Calculated properties

Within DFT (PBEsol), ZrSn3S6Se2 (C2/m) (remark: doubtful: the gap is so narrow that the bands may be inverted) is found to have a mean electron mass of 0.41 m_e.
Within PET-OMat-S (machine-learned potential), IrAgCu2 (P4/mmm) (at 2.5 GPa) (remark: without LO-TO splitting) is found to have a top optical phonon of 225 cm-1.